DFT results

gas-phase dissociation Y(tBu)Cl2⁺ → Y(tBu)Cl + Cl⁺ / ωB97M-V//ωB97X-D3(BJ) (remark: not checked against measurements) / fragmentation energy at 0 K 11.16 eV
gas-phase fragmentation [Ta(GeH3)Cl4]⁺ (rearranged structure) → Cl⁺ + Ta(GeH3)Cl3 / ωB97M-V//ωB97X-D3(BJ) (remark: not checked against measurements) / fragmentation energy at 0 K 8.79 eV
the gas-phase dissociation WCl3(NH2)⁺ → WCl2(NH2) + Cl⁺ / ωB97M-V//ωB97X-D3(BJ) (remark: not checked against measurements) / fragmentation energy at 0 K 9.28 eV
the gas-phase dissociation InCl3(PH3)⁺ (in loosely held pieces) → InCl3⁺ + PH3 / ωB97M-V//ωB97X-D3(BJ) (remark: not checked against measurements; DFT may falsely share the charge between the ion's pieces) / fragmentation energy at 0 K 2.02 eV
gas-phase dissociation InCl2(OEt)⁻ → InCl(OEt) + Cl⁻ / ωB97M-V//ωB97X-D3(BJ) (remark: not checked against measurements) / fragmentation energy at 0 K 2.27 eV
GaI2⁻(g) → GaI⁻(g) + I(g) / ωB97M-V//ωB97X-D3(BJ) (remark: not checked against measurements) / fragmentation energy at 0 K 3.66 eV
the gas-phase dissociation Ir(thd)(CO)2⁻ → Ir(CO)2 + thd⁻, thd: 2,2,6,6-tetramethyl-3,5-heptanedionato / ωB97M-V//ωB97X-D3(BJ) (remark: not checked against measurements) / fragmentation energy at 0 K 2.27 eV
the gas-phase dissociation IrF5⁺ → IrF4⁺ + F / ωB97M-V//ωB97X-D3(BJ) (remark: not checked against measurements; includes a large, rough spin-orbit shift; a ground state's spin is unsure) / fragmentation energy at 0 K 1.87 eV
the gas-phase dissociation NbOBr2⁺ → NbOBr + Br⁺ / ωB97M-V//ωB97X-D3(BJ) (remark: not checked against measurements) / fragmentation energy at 0 K 7.17 eV
fragmentation pathway [MoF3]⁺ → MoF2 + [F]⁺ (gas phase) / ωB97M-V//ωB97X-D3(BJ) (remark: not checked against measurements) / fragmentation energy at 0 K 13.34 eV
fragmentation pathway [NbF4Cl]⁺ → NbF4 + [Cl]⁺ (gas phase) / ωB97M-V//ωB97X-D3(BJ) (remark: not checked against measurements) / fragmentation energy at 0 K 5.29 eV
gas-phase dissociation Mo(EtCp)(NO)⁻ → Mo(NO) + EtCp⁻ / ωB97M-V//ωB97X-D3(BJ) (remark: not checked against measurements; spin-contaminated) / fragmentation energy at 0 K 3.27 eV
gas-phase dissociation SeCl(NEtMe)⁻ (in loosely held pieces) → SeCl + NEtMe⁻ / ωB97M-V//ωB97X-D3(BJ) (remark: not checked against measurements) / fragmentation energy at 0 K 3.39 eV
MgH(NH2)⁺ → MgH⁺ + NH2 (gas phase) / ωB97M-V//ωB97X-D3(BJ) (remark: not checked against measurements) / fragmentation energy at 0 K 1.96 eV
gas-phase dissociation ScCl3(SMe2)⁻ → ScCl3⁻ + Me2S / ωB97M-V//ωB97X-D3(BJ) (remark: not checked against measurements) / fragmentation energy at 0 K 0.31 eV
dissociation of gas-phase SiFClBrI⁺ into SiClBrI⁺ and F / ωB97M-V//ωB97X-D3(BJ) (remark: not checked against measurements) / fragmentation energy at 0 K 3.94 eV
gas-phase dissociation GeF4(SMe2)⁻ (in loosely held pieces) → GeF3(SMe2)⁻ (as loosely held pieces) + F / ωB97M-V//ωB97X-D3(BJ) (remark: not checked against measurements) / fragmentation energy at 0 K 2.83 eV
dissociation of gas-phase CHCl2I⁺ into CHClI⁺ and Cl / ωB97M-V//ωB97X-D3(BJ) (remark: not checked against measurements) / fragmentation energy at 0 K 1.41 eV
YFCl2⁻(g) → YCl2⁻(g) + F(g) / ωB97M-V//ωB97X-D3(BJ) (remark: not checked against measurements) / fragmentation energy at 0 K 6.50 eV
the gas-phase dissociation GeMe2Cl⁻ → GeMe2⁻ + Cl / ωB97M-V//ωB97X-D3(BJ) (remark: not checked against measurements) / fragmentation energy at 0 K 4.69 eV
gas-phase dissociation ScEtCl2⁻ (rearranged) → ScCl2 + C2H5⁻ / ωB97M-V//ωB97X-D3(BJ) (remark: not checked against measurements; unsure, as CCSD(T) disagrees) / fragmentation energy at 0 K 4.30 eV
the gas-phase dissociation BF3(NHMe2)⁺ (in loosely held pieces) → BF2(NHMe2) + F⁺ / ωB97M-V//ωB97X-D3(BJ) (remark: not checked against measurements) / fragmentation energy at 0 K 15.72 eV
the gas-phase dissociation Ag(MeCp)⁻ → Ag⁻ + MeCp / ωB97M-V//ωB97X-D3(BJ) (remark: not checked against measurements) / fragmentation energy at 0 K 1.55 eV
gas-phase reaction GeH2(SiH3)⁺ → GeH(SiH3)⁺ (rearranged) + H / ωB97M-V//ωB97X-D3(BJ) (remark: not checked against measurements) / fragmentation energy at 0 K 2.99 eV
dissociation of gas-phase BF(NH3)⁺ into B(NH3)⁺ and F / ωB97M-V//ωB97X-D3(BJ) (remark: not checked against measurements) / fragmentation energy at 0 K 5.94 eV
gas-phase reaction CuCl(C2H4)⁻ → Cu(C2H4) + Cl⁻ / ωB97M-V//ωB97X-D3(BJ) (remark: not checked against measurements) / fragmentation energy at 0 K 2.05 eV
gas-phase dissociation Ru(allyl)Cl(CO)2⁺ → Ru(allyl)Cl(CO) + CO⁺ / ωB97M-V//ωB97X-D3(BJ) (remark: not checked against measurements) / fragmentation energy at 0 K 7.13 eV
WH2Cl⁻(g) → WHCl⁻(g) + H(g) / ωB97M-V//ωB97X-D3(BJ) (remark: not checked against measurements) / fragmentation energy at 0 K 3.14 eV
the gas-phase dissociation TiCl3(NEtMe)⁺ → TiCl3 + NEtMe⁺ (rearranged) / ωB97M-V//ωB97X-D3(BJ) (remark: not checked against measurements; the ion is at best metastable) / fragmentation energy at 0 K -0.56 eV
the gas-phase dissociation SiCpCl3⁺ → SiCl3 + Cp⁺ / ωB97M-V//ωB97X-D3(BJ) (remark: not checked against measurements) / fragmentation energy at 0 K 3.16 eV
gas-phase dissociation n-Si4H10⁻ → SiH3SiH2SiH2SiH2⁻ + H, parent molecule: tetrasilane / ωB97M-V//ωB97X-D3(BJ) (remark: not checked against measurements) / fragmentation energy at 0 K 1.72 eV
gas-phase fragmentation [Mo(O)HCl]⁺ (rearranged structure) → Cl⁺ + Mo(O)H / ωB97M-V//ωB97X-D3(BJ) (remark: not checked against measurements) / fragmentation energy at 0 K 9.19 eV